First-principles data

At the GGA-PBEsol level, Ag3Cu4 (R-3m) shows a near-Fermi-level density of states (DOS, window half-width ≈ 0.4 eV) of 0.287 states/eV per atom.
According to WC, cubic W3Sn (Pm-3n, cubic) has a near-Fermi-level density of states (DOS, window half-width ≈ 0.4 eV) of 0.513 states/eV per atom.
According to GGA-PBEsol, neutral antisite Zn on the Pt sublattice (site 1 of 3) in orthorhombic Pt5Zn3 (Cmmm, orthorhombic) (32-atom cell) has a near-Fermi-level density of states (DOS, window half-width ≈ 0.4 eV) of 0.449 states/eV per atom.
At the HISS level, substitutional Ir on the Pt site in fct CoPt (6.25% Ir) (remark: doubtful: it relaxed to a cell whose proportions differ from the given one's by over 8%) shows a near-Fermi-level density of states (DOS, window half-width ≈ 0.4 eV) of 0.259 states/eV per atom, a spin polarisation in the vicinity of the Fermi level of -30.06 %, a total spin moment ms of the cell of 44 Bohr magnetons and a maximum spin magnetic moment on a single atom of 2.605 Bohr magnetons.
At the SOGGA level, MgRh2Ni (I-4m2) (remark: doubtful: the average over energy may be far from the value at the Fermi level itself, and can even change the other way) shows a near-Fermi-level density of states (DOS, window half-width ≈ 0.4 eV) of 1.099 states/eV per atom.
At the r2SCAN+D3(BJ) level, neutral antisite Ta on the Mo sublattice in orthorhombic VMo2TaS8 (Imm2, orthorhombic) (24-atom cell) shows a near-Fermi-level density of states (DOS, window half-width ≈ 0.4 eV) of 0.258 states/eV per atom, a spin polarisation in the vicinity of the Fermi level of -17.29 %, a total spin moment ms of the cell of 3.879 Bohr magnetons and a maximum spin magnetic moment on a single atom of 1.258 Bohr magnetons.
According to vdW-DF3-opt2, substitutional Mg on the Sc site in rock-salt ScS (Fm-3m, cubic) (1 in 16) has a near-Fermi-level density of states (DOS, window half-width ≈ 0.4 eV) of 0.502 states/eV per atom.
According to r2SCAN+SOC, orthorhombic Ga5NAs4 (Imm2, orthorhombic) has a near-Fermi-level density of states (DOS, window half-width ≈ 0.4 eV) of 0.020 states/eV per atom.
According to AM05, Cr8Rh (I4/mmm) has a near-Fermi-level density of states (DOS, window half-width ≈ 0.4 eV) of 1.102 states/eV per atom.
According to r²SCAN, monoclinic Co2NiPt3Cu8 (C2, monoclinic) has a near-Fermi-level density of states (DOS, window half-width ≈ 0.4 eV) of 0.589 states/eV per atom, a spin polarisation in the vicinity of the Fermi level of -36.93 % and a maximum spin magnetic moment on a single atom of 2.018 Bohr magnetons.
At the r²SCAN level, substitutional C on the N site (next to 6 Ta) in hexagonal Ta2MoN3 (P-6m2, hexagonal) (1 in 12) shows a near-Fermi-level density of states (DOS, window half-width ≈ 0.4 eV) of 0.272 states/eV per atom.
According to GGA-PBEsol, substitutional Co on the Fe site in rhombohedral Zr2Nb3Fe (R-3m, rhombohedral) (1 in 4) has a near-Fermi-level density of states (DOS, window half-width ≈ 0.4 eV) of 0.953 states/eV per atom.
At the r²SCAN level, HfZr3Sb2As2 (P3m1) shows a near-Fermi-level density of states (DOS, window half-width ≈ 0.4 eV) of 0.310 states/eV per atom.
At the AM05 level, a neutral Al vacancy defect (next to 10 Al and 4 Cr) in orthorhombic CrAl2 (Cmcm, orthorhombic) (48-atom cell) shows a near-Fermi-level density of states (DOS, window half-width ≈ 0.4 eV) of 0.531 states/eV per atom, a spin polarisation in the vicinity of the Fermi level of 0.26 %, a total spin moment ms of the cell of 0.223 Bohr magnetons and a maximum spin magnetic moment on a single atom of 2.192 Bohr magnetons.
According to vdW-DF3-opt2, substitutional N on the B site in AlB2-type NbB2 (P6/mmm, hexagonal) (1 in 16) has a near-Fermi-level density of states (DOS, window half-width ≈ 0.4 eV) of 0.381 states/eV per atom.
At the r2SCAN+D3(BJ) level, a neutral Te vacancy (site 3 of 3) in Hf2NbS3Te3 (P3m1) (36-atom cell) shows a near-Fermi-level density of states (DOS, window half-width ≈ 0.4 eV) of 0.470 states/eV per atom.